DFT results

DFT-PBEsol gives Ta3Ni4 in I4/mmm (remark: without LO-TO splitting) a highest optical phonon frequency at Γ of 247 1/cm.

HSE12s predicts that trigonal Ti4Si2CN in P-3m1 (remark: without LO-TO splitting) has a highest optical phonon frequency at Γ of 681 1/cm.

SevenNet-0 (machine-learned potential) predicts that Ir4CoAl5 in P4/mmm (remark: without LO-TO splitting) has a highest optical phonon frequency at Γ of 391 1/cm.

DFT-PBEsol gives rhombohedral NaBrF6 in R-3m (remark: without LO-TO splitting) a highest optical phonon frequency at Γ of 563 1/cm.

HISS gives TiNbAs in P4/nmm (remark: without LO-TO splitting) a highest optical phonon frequency at Γ of 311 1/cm.

PET-OMat-S (machine-learned potential) gives trigonal Al2NiCo2Ru in P3m1 (remark: without LO-TO splitting) a highest optical phonon frequency at Γ of 383 1/cm.

MEAM (force field) predicts that hcp Ni (remark: without LO-TO splitting) has a highest optical phonon frequency at Γ of 310 1/cm.

PET-OMAD-S (machine-learned potential) gives orthorhombic Zr3GeN in Cmcm (remark: without LO-TO splitting) a highest optical phonon frequency at Γ of 526 1/cm.

PET-OMat-S (machine-learned potential) gives cubic SnCuCoSc in F-43m (remark: without LO-TO splitting) a highest optical phonon frequency at Γ of 238 1/cm.

CAM-B3LYP+SOC gives tetragonal Cr2MgSrO8 in I-4m2 (remark: without LO-TO splitting) a highest optical phonon frequency at Γ of 1013 1/cm.

DFT-PBEsol predicts that tetragonal SnCo2Pt5 in I4/mmm (remark: without LO-TO splitting) has a highest optical phonon frequency at Γ of 251 1/cm.

rVV10 predicts that rhombohedral Pb2CdBr6 in R-3m (remark: without LO-TO splitting) has a highest optical phonon frequency at Γ of 154 1/cm.

DFT-r2SCAN predicts that Ni2SiGe in Fm-3m (remark: without LO-TO splitting) has a highest optical phonon frequency at Γ of 225 1/cm.

MACE-MPA-0 (machine-learned potential) gives tetragonal AlAuW2 in I4/mmm (remark: without LO-TO splitting) a highest optical phonon frequency at Γ of 217 1/cm.

PET-MAD-S 1.6 (machine-learned potential) predicts that tetragonal BiIn4Se3 in I4/mmm (remark: without LO-TO splitting) has a highest optical phonon frequency at Γ of 149 1/cm.

MACE-MPA-0 (machine-learned potential) predicts that rhombohedral Al2Co3 in R-3m (remark: without LO-TO splitting) has a highest optical phonon frequency at Γ of 349 1/cm.

MACE-MPA-0 (machine-learned potential) gives MgVGaO4 in Imma (remark: without LO-TO splitting) a highest optical phonon frequency at Γ of 695 1/cm.

DFT-PBEsol predicts that rhombohedral MnCdS2 in R3m (remark: not the ground state; without LO-TO splitting) has a highest optical phonon frequency at Γ of 305 1/cm.

DFT-PBEsol gives trigonal Sn3SeTe2 in P-3m1 (+0.5% uniaxial strain along [0001]) (remark: without LO-TO splitting) a highest optical phonon frequency at Γ of 142 1/cm.

r2SCAN+D3(BJ) gives triclinic C30H36Br2N2O4 in P-1 (at 1.5 GPa) (remark: without LO-TO splitting) a highest optical phonon frequency at Γ of 3222 1/cm.

MACE-MPA-0 (machine-learned potential) gives rhombohedral Hf3MoSc3N8 in R-3m (remark: without LO-TO splitting) a highest optical phonon frequency at Γ of 576 1/cm.

DFT-HSE06 predicts that trigonal Sn2AgAuNi in P3m1 (remark: without LO-TO splitting) has a highest optical phonon frequency at Γ of 180 1/cm.

MACE-MPA-0 (machine-learned potential) gives cubic Co2Rh in Fd-3m (remark: without LO-TO splitting) a highest optical phonon frequency at Γ of 311 1/cm.

DFT-PBEsol gives cubic InRu2Pa in Fm-3m (-1.6% biaxial strain in the (001) plane) (remark: without LO-TO splitting) a highest optical phonon frequency at Γ of 168 1/cm.

SevenNet-0 (machine-learned potential) gives monoclinic AuPtF4 in C2/m (remark: without LO-TO splitting) a highest optical phonon frequency at Γ of 567 1/cm.

PET-OMat-S+D3(BJ) (machine-learned potential) gives triclinic C6H6N2O2Te in P-1 (at 2 GPa) (remark: without LO-TO splitting) a highest optical phonon frequency at Γ of 3316 1/cm.

PET-OMat-S (machine-learned potential) predicts that TaZrCoSi2 in C2/m (remark: without LO-TO splitting) has a highest optical phonon frequency at Γ of 445 1/cm.

DFT-r2SCAN predicts that orthorhombic PtCoMnHf in Pmmm (remark: doubtful: it relaxed to a cell whose proportions differ from the given one's by over 8%; without LO-TO splitting) has a highest optical phonon frequency at Γ of 232 1/cm.

MACE-MPA-0 (machine-learned potential) predicts that rhombohedral ScKSSe in R3m (remark: without LO-TO splitting) has a highest optical phonon frequency at Γ of 292 1/cm.

rev-vdW-DF2 predicts that rhombohedral Y2SSe2 in R3m (remark: without LO-TO splitting) has a highest optical phonon frequency at Γ of 264 1/cm.

PET-OMat-S (machine-learned potential) gives orthorhombic Pt3NbTi2 in Amm2 (remark: without LO-TO splitting) a highest optical phonon frequency at Γ of 285 1/cm.

HSE12 gives tetragonal NiTaTiGe5 in P4/mmm (remark: without LO-TO splitting) a highest optical phonon frequency at Γ of 302 1/cm.